BaUSi<sub>2</sub>O<sub>8</sub> in Cmcm, conduction-band electrons
functional: r²SCAN + SOC
remark: The electrons are so heavy that they may hop rather than move in bands, which the calculation assumes
Seebeck coefficient at 900 K (doping 1e+18 per cm³): -908 μV/K
Seebeck coefficient at 900 K (doping 1e+19 per cm³): -710 μV/K
Seebeck coefficient at 900 K (doping 1e+20 per cm³): -512 μV/K
Seebeck coefficient at 900 K (doping 1e+21 per cm³): -319 μV/K

Dy<sub>3</sub>CuGeS<sub>7</sub> in P6<sub>3</sub>
functional: r²SCAN
strongest Raman line: 370 cm-1
strongest Raman line percent of area: 47
strongest Raman line efficiency: 1900 ×10⁻⁹ per cm per sr
total Raman efficiency: 3900 ×10⁻⁹ per cm per sr
mean electronic permittivity: 7.13